DFT results

We ran r²SCAN on BaAuAg [C2/m] and found that its shortest Au–X distance (X in the first shell) is 2.794 Å and its d_max from Au to its first coordination shell is 2.861 Å.

We ran HSE on Rb2CuAuCl2Br4 [I4/mmm] (at 1.5 GPa) (remark: doubtful: two programs disagree under PBEsol) and found that its shortest Au–X distance (X in the first shell) is 2.456 Å and its d_max from Au to its first coordination shell is 2.456 Å.

We ran GGA-PBEsol on AuSn4InSb4 [P2] and found that its shortest Au–X distance (X in the first shell) is 2.874 Å and its d_max from Au to its first coordination shell is 2.936 Å.